Calculated properties

hexagonal perovskite Ba5Nb4O15, at 600 kelvin by DFT-r2SCAN => 100 × F_cubic/F_harmonic at classical thermal displacements 21, four-phonon share of heat-carrying phonon scattering in per cent 16, coherence contribution to lattice thermal conductivity in percent 42
La4N2S3 in C2/m, at 300 K by r2SCAN+rVV10 => 100 × F_cubic/F_harmonic at classical thermal displacements 15, four-phonon share of heat-carrying phonon scattering in per cent 7, coherence contribution to lattice thermal conductivity in percent 2